Simulation summary

H2 adsorbed on Ge(100)-(2×1), with one OH and one H on each dimer, and every OH on the same side of the row, coverage 0.78 per nm², intact by RPBE-D3//r2SCAN+rVV10 (remark: not checked against measurements) -> energy of adsorption, negative when adsorption is favorable -0.10 eV
reaction Cu(acac)2* + H* → Cu(acac)* + Hacac* on Al-terminated θ-CuAl2(001) precovered with 16.4 H per nm², 1.83 nm² cell, Hacac: acetylacetone (enol), acac: acetylacetonate by RPBE//rev-vdW-DF2 (remark: the surface itself rearranges; the layer rearranges into a higher form than its reference, and a lower one may exist; may include a further rebuilding of the surface; the clean surface was searched harder than the layer; only an estimate, as no saddle converged; it binds differently on the clean surface; the clean surface's cell may differ in width; further bonds break past the saddle) -> E_TS(covered) − E_TS(clean), both relative to the gas phase 0.93 eV
amorphous SiO2 with a surface OH density of 4.1 nm⁻², band of the bend of OH bonded to Si (mixed with the Si-O stretch of OH bonded to Si; the lower in wavenumber of 2 such; one mode per cell) at the reacting site after the step O-H* + O-Hf(OH)3* → (O)2Hf(OH)2* + H2O (earlier: HfCl4 binds at O-H and loses Cl as HCl, then H2O replaces the grafted group's Cl with OH, releasing HCl (three times)), cell area 1.5 nm² by DFT-PBEsol (remark: not checked against measurements; one small patch, and a learned potential made the glass; the product may have lower forms; rough, from few k-points) -> infrared band strength per cell, summed over the two in-plane axes 1100 km/mol
a-GaZnO (Ga:Zn = 5:1), O atom (neighbours Ga at 1.89 Å (which has 4 O), Ga at 1.93 Å (4 O), Ga at 2.07 Å (4 O); 3.15 Å from the defect) at an O vacancy (charge +2; the missing O was bonded to 2 Ga and 2 Zn; nearest metals Ga at 2.2 Å, Ga at 2.4 Å, Zn at 2.5 Å, Zn at 2.8 Å and Ga at 3.4 Å) by LAK on r2SCAN geometries (remark: such values missed their lab check; a learned potential made the glass) -> C_Q (e²qQ/h) of ¹⁷O 5.78 MHz, quadrupole asymmetry parameter η 0.48
amorphous mixed oxide of indium, gallium and zinc in the atomic proportions 4:1:1, In atom (bonded to 4 O and 2 H; to 5 O without the defect; 1.93 Å from the defect) at an O vacancy holding two H (charge 0; as two H on metals; the missing O was bonded to 3 In; nearest metals In at 2.1 Å, In at 2.2 Å, In at 2.2 Å, In at 3.0 Å and In at 3.4 Å) by DFT-r2SCAN (remark: not checked against measurements; a learned potential made the glass; with the core hole its sign may differ) -> initial-state In 1s core-level shift (CLS) from the mean In binding energy in the defect-free film 0.35 eV, initial-state indium 1s core-electron binding energy minus that of the same atom without the defect 0.32 eV
corundum (aluminum oxide), vanadium-for-Al substitution, lowest-energy configuration for each charge state by DFT-HSE06 (remark: the supercell may bias an open shell's anisotropy; not checked against measurements) -> change in defect formation energy at -1.5% volumetric strain under hydrostatic deformation, charge state +1, Fermi level at the VBM 75 meV, change in defect formation energy at +1.5% volumetric strain under hydrostatic deformation, charge state +1, Fermi level at the VBM -72 meV, strain-induced shift in formation energy under -2% in-plane biaxial strain on (001), q = +1, E_F = E_VBM 202 meV, strain-induced shift in formation energy under +2% in-plane biaxial strain on (001), q = +1, E_F = E_VBM 17 meV, change in defect formation energy at -1% strain under uniaxial stress along [100] for charge state +1, most favorable orientation, Fermi level at the VBM 18 meV, change in defect formation energy at +1% strain under uniaxial stress along [100] for charge state +1, most favorable orientation, Fermi level at the VBM -12 meV
amorphous In-Zn oxide (In:Zn = 2:1), O atom (bonded to 3 In and 1 Zn; 3.02 Å from the defect) at interstitial H (charge -1; as a hydroxyl; nearest metals Zn at 2.5 Å, Zn at 2.6 Å, Zn at 2.6 Å, In at 2.7 Å and In at 2.8 Å) by DFT-r2SCAN (remark: not checked against measurements; a learned potential made the glass; it may ionize in a larger cell; metals trap two of the electrons, and in HSE06 such forms are almost never as stable as charge +1; without the cell's charged background, about 0.2 eV higher per unit of positive charge; with the core hole its sign may differ) -> initial-state O 1s core-level shift (CLS) from the mean O binding energy in the defect-free film -0.27 eV, initial-state oxygen 1s core-electron binding energy minus that of the same atom without the defect -0.46 eV
outdiffusion of atomic fluorine at the nickel/silicon-terminated NiSi(010) surface, b<a<c, 1.7 F/nm², from the preferred site 2.15–4.3 Å below the surface up to the preferred site no deeper than 2.15 Å by BEEF-vdW on rescaled rev-vdW-DF2 geometries (remark: not checked against measurements; a lower route may have been missed; the saddle leads to a state with a displaced host atom; not the effective barrier, as the route passes a lower minimum that would trap the atom) -> transition-state energy relative to the initial state, excluding zero-point energy 0.20 eV
β-Si3N4(0001) with 6.0 NH2 and 6.0 NH per nm², band of the antisymmetric N-H stretch of NH2 bonded to Si (one mode per cell) at the reacting site after the step N-H* + Hf(NMe2)4 → N-Hf(NMe2)3* + HNMe2, 1.5 nm² cell by DFT-PBEsol (remark: not checked against measurements; the product may have lower forms) -> infrared intensity per cell for polarization perpendicular to the surface 0.3 km/mol
PF2/CoSi2(110) with mixed Co/Si termination by rev-vdW-DF2 (remark: this method missed its lab check) -> formation energy (gas-phase references: HF, PH3, H2) -1.65 eV
amorphous InGaZnO4 (cooled at 3 K/ps), Ga atom (bonded to 4 O; 3.64 Å from the defect) at an O vacancy (charge 0; the missing O was bonded to 1 In, 1 Ga and 1 Zn; nearest metals Ga at 1.6 Å, Zn at 1.6 Å, In at 1.9 Å, Ga at 3.5 Å and Ga at 3.6 Å) by HSE06 on r2SCAN geometries (remark: such values missed their lab check; a learned potential made the glass) -> quadrupole interaction constant C_Q of the ⁷¹Ga nucleus 13.2 MHz
CH2OH/Ir(211) (methylcyclopentadienyl precoverage 1.6 nm⁻²), surface cell area 1.82 nm² by rev-vdW-DF2 (remark: this method missed its lab check on clean surfaces) -> formation energy (gas-phase references: CH4, H2O, H2) 0.47 eV
single Co atom adsorbed at the B step edge (triangular microfacet) of Au(111) by DFT-PBEsol -> adsorption energy difference between the foot of the step and the terrace (step minus terrace, negative if the step is favored) -0.811 eV
baddeleyite-type hafnia, Ca–vacancy defect pair (Ca_Hf–V_O), lowest-energy configuration for each charge state by DD-r2SCAN (remark: not checked against measurements) -> charge-state -1 relaxation volume, Fermi level pinned to the valence band edge 6.7 Å³, charge-state -1 relaxation volume, Fermi level pinned to the conduction band edge 5.5 Å³
SiO2/Si(110) interface, O atom (bonded to 2 Si at 1.61 to 1.62 Å with an angle of 153°; 2.5 Å from the defect's centre; 4.9 Å into the amorphous SiO2 from the other interface) at an O vacancy (charge 0; 5.5 Å into the amorphous SiO2 from the interface) in a stack by DFT-HSE06 (remark: one small model of the interface) -> O IAO charge (ground state) -0.92 e
wurtzite gallium nitride, Mn–Be defect pair (Mn_Ga–Be_i), charge +2, spin 2, about Cs symmetry, nucleus: Ga with 4 N at 1.92 to 1.95 Å, 3.24 Å from the atom with the most spin, mean of 2 alike by DFT-HSE06 (remark: the isotropic part lacks core polarization) -> A_iso(⁶⁹Ga) 15.5 MHz, b(⁶⁹Ga) (axial hf term, A∥ = a + 2b) 1.10 MHz
free-standing wurtzite (P6_3mc) AlN(0001) slab with 7 cation layers, 2×2 cell (33 Å²), OH⁻ on the +P face and H⁺ on the −P face, 3 each, 1 Y-for-Al substitution(s) in the outermost cation layer at the +P surface by r2SCAN on r2SCAN+rVV10 geometries (remark: not checked against measurements; includes a lasting rearrangement of the host) -> solution energy (taking up rock-salt YN and giving off wurtzite AlN) -1.127 eV per Y
Si(100)-(2×1) with the dangling bond of every dimer atom saturated by one F, O atom (in O2Ru; bonded to Ru) of reacted RuO4 (split into O2Ru (on Si) and 2 × O (on Si)), coverage = 0.85/nm2 by PBEsol ΔSCF on r2SCAN+rVV10 geometries (remark: its lab check passed, but had no case like this; other products may be lower; less sure, as electrons probably drifted into a level that the hole pulls down) -> O 1s binding energy (referenced to the vacuum level of the adsorbate-free surface, calibrated to one measured line) 536.53 eV
bare wz-ZnO(10-10), recoil ejection of O from the surface, O on top of the slab, bound to the surface by 3 O-Zn bonds, kicked 25° off the outward normal along a random unobstructed azimuth, 1.34 nm² lateral cell, 0 K by r2SCAN molecular dynamics (remark: not checked against measurements; a weaker kick sends it skimming sideways, and might free it in the end; from the kinematics of one elastic head-on hit from behind, so not a sputtering threshold) -> kinematic minimum of the He ion energy for producing the threshold recoil 12.0 eV, kinematic minimum of the Ne ion energy for producing the threshold recoil 7.78 eV, kinematic minimum of the Ar ion energy for producing the threshold recoil 9.40 eV, kinematic minimum of the Kr ion energy for producing the threshold recoil 14.3 eV, kinematic minimum of the Xe ion energy for producing the threshold recoil 19.8 eV, electron energy at which the maximum energy transfer T_max equals the threshold recoil energy 53.2 keV
amorphous mixed oxide of indium, gallium and zinc in the atomic proportions 2:1:1, O atom (neighbours In at 2.05 Å (which has 5 O), In at 2.12 Å (5 O), In at 2.13 Å (6 O)), defect-free, melt-quenched sample 6, broadened by 1 eV, energy scale aligned to the experimental peak of ZnO by r2SCAN with a full core hole (remark: not checked against measurements; a learned potential made the glass) -> O K-edge σ_abs at peak 1 of 4 1.03 Mb, absolute height of the 2nd of 4 peaks in the oxygen K-edge absorption spectrum 0.88 Mb, absolute height of the 3rd of 4 oxygen K-edge absorption peaks 0.62 Mb, cross section at the 4th of 4 maxima in the O K-edge XANES 0.31 Mb
NH2/H-terminated AlN(10-10) (one NH2 on each top-layer Al, one H on each top-layer N), surface N atom (bonded to 3 Al, and to Al of the adsorbate; 1.8 Å below the adsorbate-free surface's top heavy atom) beside the adsorbed product of the step N-AlMe(OiPr)* + N2H4 → N-Al(OiPr)(NHNH2)* + CH4 (earlier: AlMe2(OiPr) monomer binds at N-H and loses Me as CH4), coverage = 1.08/nm2 by HSE06 ΔSCF on r2SCAN+rVV10 geometries (remark: its lab check passed, but had no case like this; the product may have lower forms) -> N 1s binding energy (referenced to the vacuum level of the adsorbate-free surface, calibrated to one measured line) 400.70 eV, binding energy offset of the nitrogen 1s photoemission peak from the substrate's own peak -0.24 eV
BiSbTe3 (P2/m), Ti-for-Sb substitution (Ti_Sb), ordered phase of the alloy by r2SCAN+rVV10 with HSE06 band edges (remark: this method missed its lab check) -> highest stable charge q 1 e, lowest stable defect charge state 0.00 e
cadmium-doped GaAlAs2 (P-4m2) with [Cd_Al] = 1.4×10²¹ cm⁻³ (12.5% of that sublattice), ordered alloy supercell, periodic charge-neutral doping, pristine r2SCAN lattice constants, SOC not included by DFT-r2SCAN (remark: the same calculation in HSE06 missed its lab check) -> doping-induced increase in optical bandgap 0.190 eV
HfZrO4 (HZO) (Pc), oxygen divacancy (V_O–V_O), on the O site with 2 Hf + 1 Zr neighbours at a mean 2.11 Å and the O site with 2 Hf + 2 Zr neighbours at a mean 2.19 Å, net spin 1 μB at charge -1 and 0 μB at charge -2, metastable configuration at charge -1 by HISS (remark: one charge is never the lowest (negative U); this method missed its lab check) -> E(-1/-2) - E_VBM 5.61 eV, E_CBM - E(-1/-2) 0.89 eV